When Ga on Si's site next to interstitial C in 4H-SiC in P63mc (4H polytype, charge 0, spin 1/2, on the quasi-cubic site of Si, about Cs symmetry, nucleus: Si with 4 C at 1.79 to 1.86 Å, 1.79 Å from the atom with the most spin, mean of 2 alike) is calculated with HSE06 (remark: the isotropic part lacks core polarization), the ²⁹Si isotropic hyperfine coupling constant is -84.9 MHz and the ²⁹Si dipolar hyperfine coupling T (A∥ = a_iso + 2T) is -11.4 MHz.